Calculated properties

a-InGaZnO₄ (low density, 4.75 g/cc), O atom (neighbours Ga at 1.86 Å (which has 4 O), Ga at 1.88 Å (4 O), In at 2.16 Å (5 O)), defect-free quenched configuration #2 / r2SCAN (remark: not checked against measurements; a learned potential made the glass) / initial-state O 1s core-level binding energy shift relative to the O average in the defect-free film: 0.51 eV